Calculated properties

[HISS] AgZnGaS₃ (space group Cm): calculated smallest valence-to-conduction band gap at the same k-point = 2.447 eV
[PBEsol] YPt5Pd2 (space group Pbam), Zn substituting for Pd, 1 in 8: ΔE_sub = -0.7 eV
[r2SCAN+rVV10] Rb₂Cu₂ZrS₄ (space group C2/m), (010) facet, thickness t = 3.8 Å: calculated smallest valence-to-conduction band gap at the same k-point = 2.232 eV
[HSE06] In₂NbVO₈ (space group Amm2): a = 6.680 Å, b lattice parameter = 5.872 Å, c-axis lattice parameter = 8.723 Å, theoretical density = 4.867 g cm⁻³, mean NN distance = 1.819 Å, mean nearest-neighbour (NN) distance of vanadium for a coordination number of 4 = 1.716 Å
[r2SCAN] YScInAl (space group P4mm): a = 3.558 Å, c-axis lattice parameter = 7.208 Å
[r2SCAN] U₂Rh₂In (space group P4/mbm), point defect Va_In[0], supercell of 30 atoms: near-Fermi-level density of states (DOS, window half-width ≈ 0.4 eV) = 1.276 states/eV per atom, electron spin polarization in an energy window around EF = 49.04 %, M_tot per cell = 24.89 μB, maximum atom-resolved spin moment = 2.090 μB
[HSE06] 4H-germanium (space group P6₃/mmc), point defect Ir_Ge (site 2 of 2), substitution level 1/32 (remark: doubtful: it includes the strain energy of another functional's geometry): ΔE_sub = 0.9 eV
[LDA] Ga₃PAs₂ (space group C2), (100) facet, thickness t = 17.8 Å: CBM depth below vacuum = 4.4 eV
[PBEsol] TlSe-type In₀.₅Ga₀.₅Te, point defect Pd_In, doped with 12.5% palladium: calculated HOMO-LUMO gap = 0.000 eV
[HSE06] SnTi₃O₇ (space group P2₁/m), point defect Bi_Sn, substitution level 1/4 (remark: doubtful): M_tot per cell = 0.500 μB, maximum atom-resolved spin moment = 0.103 μB
[HISS] Sr₂IrCu₃Ga₄ (space group P4̄m2), point defect Xeᵢ[0], supercell of 30 atoms: near-Fermi-level density of states (DOS, window half-width ≈ 0.4 eV) = 0.318 states/eV per atom
[r2SCAN] Pd₉Au₂Ag (space group P4/mmm), point defect Va_Pd[0] (site 4 of 4), 24 atoms per supercell, pure elements as reference: E_f = 1.1 eV